Simulation summary

Sc2FeGe2 [Pbam]; DFT (r2SCAN); elastic constant (C44): 97.2 GPa; elastic constant (C55): 75.3 GPa; elastic constant (C66): 80.3 GPa
orthorhombic GaAg5Sc6 [No. 65]; DFT (r2SCAN); electrons per atom (filled shells, Ga 4p): 3.0; band centre from the Fermi level (filled shells, Ga 4p): -2.16 eV
cubic BiAgBa2O6 [No. 225]; DFT (r2SCAN); interband ε2 (3 eV): 3.6; interband ε2 (5 eV): 1.4
monoclinic C11H11N3O3 [No. 4]; r²SCAN+rVV10 shifted to the HSE06 gap; refractive index at long wavelengths: 1.91; electronic permittivity: 3.65; refractive index at 589 nm: 2.06; birefringence at long wavelengths: 0.486; birefringence at 589 nm: 0.678; onset of direct absorption at 1 per μm: 2.56 eV